DFT results

[r2SCAN+rVV10] Cs2PbCl2F2 (I4/mmm): n-type DOS effective mass = 1.0 m₀, effective DOS N_c (T = 300 K) = 2.6e+19 cm⁻³, ΔE to next CB = 0.06 eV, hole effective mass = 0.74 m₀, hole DOS mass m_dh = 1.8 m₀, effective valence band density of states (300 K) = 5.9e+19 cm⁻³
[r2SCAN+U] CoVO4 (#63): n-type DOS effective mass = 2.5 m₀, effective DOS N_c (T = 300 K) = 9.7e+19 cm⁻³, ΔE to next CB = 0.59 eV, hole effective mass = 2.7 m₀, hole DOS mass m_dh = 8.3 m₀, effective valence band density of states (300 K) = 6e+20 cm⁻³
[r²SCAN] RuGe4P4 (#1): n-type DOS effective mass = 0.52 m₀, effective DOS N_c (T = 300 K) = 9.3e+18 cm⁻³, ΔE to next CB = 0.73 eV, hole effective mass = 1.2 m₀, hole DOS mass m_dh = 1.4 m₀, effective valence band density of states (300 K) = 4.3e+19 cm⁻³
[r²SCAN] K6AuH2F3 (#12): n-type DOS effective mass = 0.60 m₀, effective DOS N_c (T = 300 K) = 1.2e+19 cm⁻³, ΔE to next CB = 0.74 eV, hole effective mass = 3.6 m₀, hole DOS mass m_dh = 10 m₀, effective valence band density of states (300 K) = 8.1e+20 cm⁻³
[r2SCAN+rVV10] Cs3Au3Bi2 (R-3m): n-type DOS effective mass = 0.39 m₀, effective DOS N_c (T = 300 K) = 6.2e+18 cm⁻³, ΔE to next CB = 0.36 eV, hole effective mass = 0.56 m₀, hole DOS mass m_dh = 2.4 m₀, effective valence band density of states (300 K) = 9.5e+19 cm⁻³
[r2SCAN+U+rVV10] Rb2CoI4 (#11): n-type DOS effective mass = 9.4 m₀, effective DOS N_c (T = 300 K) = 7.2e+20 cm⁻³, energy separation to the next conduction band of the same spin = 0.02 eV, hole effective mass = 3.1 m₀, hole DOS mass m_dh = 4.7 m₀, effective valence band density of states (300 K) = 2.5e+20 cm⁻³
[r2SCAN+rVV10] BaGa4Se7 (Pmn21): n-type DOS effective mass = 0.89 m₀, effective DOS N_c (T = 300 K) = 2.1e+19 cm⁻³, ΔE to next CB = 0.20 eV, hole effective mass = 1.2 m₀, hole DOS mass m_dh = 2.7 m₀, effective valence band density of states (300 K) = 1.1e+20 cm⁻³
[r2SCAN+rVV10] Mg(CH2N5)2·4H2O (#2): n-type DOS effective mass = 6.5 m₀, effective DOS N_c (T = 300 K) = 4.2e+20 cm⁻³, ΔE to next CB = 0.42 eV, hole effective mass = 6.0 m₀, hole DOS mass m_dh = 8.5 m₀, effective valence band density of states (300 K) = 6.2e+20 cm⁻³